First-principles data

Calculations on CsCl-type InRh (space group Pm-3m, no. 221) with HSE12s yield an average DOS within approximately ±0.4 eV of the Fermi level of 0.406 states/eV per atom.
Calculations on P substituting for O (site 2 of 2) in TlC4O2F2 (space group P-1) (12.5% P) with MS-PBEl yield a net spin magnetic moment per cell of 1 Bohr magnetons and a largest single-site spin moment (m_max) of 0.305 Bohr magnetons.
With DFT (PBEsol), we obtain for the Ni8W (001) surface (space group I4/mmm, no. 139) (7.1 Å thick) an average DOS within approximately ±0.2 eV of the Fermi level of 1.559 states/eV per atom.
Calculations on the PdSnZr (010) surface (space group Pnma, no. 62) (9.0 Å thick) with r2SCAN meta-GGA yield a computed energy gap of 0.00 eV.
Calculations on a neutral vacant Pd site in CaO3Pd (space group P6322, no. 182) (30-atom host supercell, chemical potentials taken from the elemental phases) with HSE06 hybrid DFT (remark: doubtful: it includes the strain energy of another functional's geometry) yield a formation energy of 6.35 eV.
Calculations on a neutral vacant Zn site in AsFrZn (space group P63/mmc, no. 194) (24-atom host supercell, chemical potentials taken from the elemental phases) with r2SCAN+D3(BJ)-ATM (remark: doubtful) yield a formation energy of 2.02 eV.
With r2SCAN meta-GGA, we obtain for InS6Ti3 (space group R-3, no. 148) a length of lattice vector a of 5.932 Å and a unit cell dimension c of 22.90 Å.
With vdW-DF2, we obtain for Ge substituting for Bi in HBiSe2O6 (space group Cmc21) (1 in 4) (remark: doubtful: the moment doesn't fit the electron count, so bands are partly filled on this k-mesh) a net spin magnetic moment per cell of 0.500 Bohr magnetons and a largest single-site spin moment (m_max) of 0.137 Bohr magnetons.